Computed values

pair of neutral Cd and Bi atoms in vacuum, most stable electronic state found within the spin-unrestricted approach by scalar-relativistic LDA (remark: unlike r2SCAN's) -> number of unpaired electrons (n_α − n_β) at r = 2.6 Å 1
amorphous phase of In-Ga-Zn-O with 3:1:2 cation stoichiometry, O atom (bonded to 1 In and 3 Zn; 3.30 Å from the defect) at an O vacancy holding one H (charge -1; as H on metal; the missing O was bonded to 3 In; nearest metals In at 1.5 Å, In at 2.2 Å, Ga at 2.5 Å, In at 2.7 Å and In at 3.5 Å) by LAK on r2SCAN geometries (remark: such values missed their lab check; a learned potential made the glass; it may ionize in a larger cell; metals trap two of the electrons, and in HSE06 such forms are almost never as stable as charge +1; includes a lasting rearrangement of the glass) -> ¹⁷O quadrupole coupling constant (C_Q) 1.99 MHz
cubic Al3Zr in Pm-3m, no. 221, C interstitial (C_i) by r²SCAN (remark: not checked against measurements) -> ΔE_f relative to the most stable C site (Al-rich limit set by E_f = 0 for a native defect) 0.00 eV, ΔE_f relative to the most stable C site (Zr-rich limit set by E_f = 0 for a native defect) 0.00 eV, formation energy relative to the most stable C site, at the midpoint of the chemical potential range 0.00 eV
diamond cubic Si in Fd-3m, no. 227, Mo at a substitutional site (Mo_Si), charge -1, spin 1/2, about D2d symmetry, nucleus: Si with 4 Si at 2.35 to 2.36 Å, 3.87 Å from the atom with the most spin, mean of 8 alike by DD-PBE0 on HSE06 geometries -> ∫(ρ↑ − ρ↓) dV over the atom's Voronoi cell 0.004 electrons
reaction Rh(acac)* → Rh* + acac* on Rh(111), acac: acetylacetonate by rev-vdW-DF2 (remark: this method missed its lab check; the saddle has no imaginary mode on a rigid slab) -> transition-state energy relative to the adsorbed reactant 0.55 eV
the reaction CoCp(CO)2(g) + 5/2 H2(g) → Co(s) + CH3CHCH2(g) + C2H4(g) + 2 CO(g) by r2SCAN+rVV10//rev-vdW-DF2 (remark: this method missed its lab check, putting depositions too far uphill) -> reaction energy (electronic) 0.70 eV, Gibbs reaction energy at 200 °C, all gases at 1 bar each 0.21 eV, Gibbs reaction energy at 300 °C, all gases at 1 bar each 0.05 eV, Gibbs reaction energy at 400 °C, all gases at 1 bar each -0.10 eV
a single W adatom on Ru(0001) under 1.5% of biaxial compression by r2SCAN+rVV10 -> shortest adatom–Ru bond length at the saddle point of the hop with the lowest activation energy 2.26 Å, adatom height at the transition state of the easiest hop, relative to the clean surface's outermost atom 1.77 Å, Bader charge at the saddle point for the most favorable hop 0.48 e, absolute value of the Hirshfeld-projected spin moment on the adatom, easiest-hop TS 0.00 Bohr magnetons
aqueous cleavage of the Sn-O bond of Sn(OH)3-OGa(OH)2(H2O) (a cluster model of an oxide of In, Ga, Zn or Sn, such as IGZO or ITO) by OH⁻, with 3 extra water molecules treated explicitly, 1 mol L⁻¹ etchant, via hydrolysis by r2SCAN-D4/SMD//B3LYP-D4 (remark: this method missed its lab check; the change with temperature is unreliable; the metal has fewer neighbors than in many solids, so may react far more easily than its film; the metal may hold too few waters; ωB97M-V's barriers on metals are below measured ones; forms with a further bridge, which can be much lower, were left out) -> common logarithm of the transition-state theory (TST) rate per bond per second in 1 molar etchant at 80 °C 5.9
the aqueous cleavage of the Si-Ge bond of SiH2F-GeH3 (a cluster model of SiGe) by water, 3 further explicit waters, in pure water, associative path by B3LYP-D4/C-PCM (remark: this method missed its lab check; ωB97M-V's barriers for Ge and SiGe are far above those from measured etch rates) -> Gibbs energy change at 25 °C on going from the structure at the foot of the ωB97M-V barrier to the one at its top 80.5 kJ mol⁻¹
isolated Mg atom on a suspended pristine 1T-SnS2 monolayer by RPBE on r2SCAN+rVV10 geometries (remark: the same calculation in r2SCAN+rVV10 missed its lab check) -> binding strength at the deepest site, measured from the isolated atom (positive if bound) 1.74 eV
zinc-blende GaP in F-43m, no. 216, interstitial Ga (Ga_i), charge 0, spin 1/2, about Cs symmetry, nucleus: P with 4 Ga at 2.35 to 2.36 Å, 5.31 Å from the atom with the most spin, mean of 2 alike by r2SCAN on HSE06 geometries (remark: this charge is never the stable one; the state is in doubt) -> ∫(ρ↑ − ρ↓) dV over the atom's Voronoi cell 0.013 electrons
the reactant complex of the gas-phase addition MoOF4 + CH3OH → Mo(CH3O)(OH)F4, singlet by ωB97M-V//ωB97X-D3(BJ) (remark: not checked against measurements) -> ΔH_298 with respect to the isolated reactants -31.7 kJ mol⁻¹
pair of neutral Ga and Os atoms in vacuum, lowest-energy state found, with respect to the isolated atoms by scalar-relativistic PBE0 (remark: not checked against measurements; lacks spin-orbit coupling, which matters here) -> interatomic potential at 1 Å 172.7 eV, interatomic potential at 1.1 Å 108.1 eV, interatomic potential at 1.2 Å 68.40 eV, interatomic potential at 1.3 Å 43.61 eV, interatomic potential at 1.4 Å 27.69 eV, interatomic potential at 1.5 Å 16.79 eV
wurtzite BeO in P63mc, no. 186, Cr atom occupying a Be lattice site (Cr_Be), 1 × 10^20 defects per cm^3, each with charge -1 and 5 unpaired electrons, no scattering by free carriers, mean over crystal directions by PBEsol (partly with r2SCAN force constants) + T-matrix and Boltzmann transport (remark: the same calculation in r2SCAN missed its lab check on dopants that give free carriers; leaves out scattering by the defect's spin or reorientation) -> lattice thermal conductivity κ_L at 300 K in the mass-only approximation for defect scattering 201 W m⁻¹ K⁻¹
the reaction CH3C(CH)O* → CH3CCH* + O* on Al/Rh-terminated RhAl(110) by RPBE//rev-vdW-DF2 -> transition-state energy relative to the adsorbed reactant 0.96 eV
the reaction CHCHO* → HCO* + CH* on Ir(211) by r2SCAN+rVV10//rev-vdW-DF2 (remark: not checked against measurements) -> reaction energy with each species adsorbed separately -0.53 eV
the aqueous equilibrium [La(H2O)9]³⁺ + C5H7O2⁻ ⇌ [La(C5H7O2)(H2O)7]²⁺ + 2 H2O, ligand, in any protonation state: acetylacetonate by ωB97M-V/SMD//B3LYP-D4 with 12 explicit outer waters (remark: this method missed its lab check; the method's mean absolute error on like measurements is 1.8 log units) -> log stability constant (log₁₀ K) at 25 °C 7.8, Δ_rG° at 25 °C -44.5 kJ mol⁻¹
Co substituting for Si at the Σ9 (221)[1-10] symmetric tilt grain boundary in fluorite CoSi2, 1.27 nm² per antisite atom by RPBE (remark: not checked against measurements; a lower, rearranged form isn't counted; the antisite atom relaxes over 1 Å off that site) -> solute binding energy at the most stable site relative to a substitutional site in bulk CoSi2, negative if bound -0.95 eV
aqueous cleavage of the Ge-H bond of GeH(GeH3)2-H (a cluster model of germanium) by acid hydrolysis with H3O⁺, direct mechanism with no adduct intermediate, 3 additional explicit waters, etchant concentration 1 mol/L by r2SCAN-D4/SMD//B3LYP-D4 (remark: this method missed its lab check) -> Gibbs free energy of association of the separated reactants into the reactant complex at 25 °C 32.0 kJ mol⁻¹, G(TS) − ΣG(isolated reactants) at 25 °C for Ge–O formation and Ge–H scission with transfer of 2 H 129.7 kJ mol⁻¹, Gibbs energy ΔG of the post-reactive complex relative to the reactants at infinite separation (25 °C) 28.0 kJ mol⁻¹
the gas-phase dissociative electron attachment e⁻ + AuF2 → AuF⁻ + F by PBE0-D3(BJ)//ωB97X-D3(BJ) (remark: not checked against measurements; includes a large, rough spin-orbit shift) -> thermochemical threshold at 0 K 0.93 eV
conversion of adsorbed Al(CH3)2Cl and adsorbed CuI into adsorbed Al(CH3)2ClI and adsorbed Cu on Al-terminated θ-CuAl2(001) by harmonic transition-state theory on rev-vdW-DF2 (remark: this method missed its lab check on barriers; the surface itself rearranges; only an estimate, as no saddle converged) -> log10 of the reverse rate constant in s⁻¹ at 300 °C, per site at unit coverages 9.1
Gd-substituted Al0.83Sc0.17N in the rocksalt structure (Gd cation-site fraction 8.33%), cell and ions relaxed to zero stress, single Al36Sc8Gd4N48 SQS cell by r²SCAN (remark: the same calculation in HSE06 missed its lab check; 4f levels left out) -> calculated bandgap energy (counting any defect levels) 1.7 eV
amorphous Al2O3 surface with 7.2 OH groups per nm² after Ru(tmm)(CO)3 reacts with O-H* to form O-Ru(CO)3(tmm·H)*, reaction Ru(CO)3(tmm·H)* + H2 → Ru(CO)2(tmm·H)(H2)* + CO, 1.11 nm² supercell, gas pressure 10 Pa by transition-state theory on optB88-vdW//r2SCAN+rVV10 (remark: not checked against measurements; a higher saddle may lie on the way; a lower path may exist; one patch of a glass that a learned potential made; the ligand could probably leave far faster unaided; the precursor's own reaction is doubtful; the saddle covers only part of the step; the saddle may be that of another motion; the slab has a lower form; with estimated vibrations) -> base-10 logarithm of the per-site net rate in s⁻¹ at 150 °C, assuming no competing reactions -9.3, base-10 logarithm of the per-site net rate in s⁻¹ at 250 °C, assuming no competing reactions -6.4, base-10 logarithm of the per-site net rate in s⁻¹ at 350 °C, assuming no competing reactions -4.5, base-10 logarithm of the per-site net rate in s⁻¹ at 450 °C, assuming no competing reactions -3.1
bare Mo(110), ordered monolayer of the thiol C8H18S (R-SH → RS* + ½ H2, R = octyl) by r2SCAN+rVV10 on rev-vdW-DF2 geometries (remark: not checked against measurements; a small difference, which magnifies errors) -> differential reaction energy per molecule from 3.58 to 4.09 molecules/nm² (negative = favorable) -3.1 eV, differential reaction energy per molecule from 4.09 to 4.77 molecules/nm² (negative = favorable) -3.1 eV